{"formula": "wolframite-type gallium tantalate", "xc": "N12", "remark": "doubtful: it includes the strain energy of another functional's geometry", "E_form [eV/atom]": -2.4}
{"formula": "Ti2W5C3N4", "sg": "P3m1", "xc": "GAM", "remark": "doubtful: it includes the strain energy of another functional's geometry", "E_form [eV/atom]": 0.1}
{"formula": "ZrPtZn", "sg": "P-62m", "xc": "r²SCAN", "E_form [eV/atom]": -0.9}
{"formula": "Ti2TaAl9", "sg": "C2/m", "xc": "r2SCAN+SOC", "remark": "doubtful: it includes the strain energy of another functional's geometry", "E_form [eV/atom]": -0.4}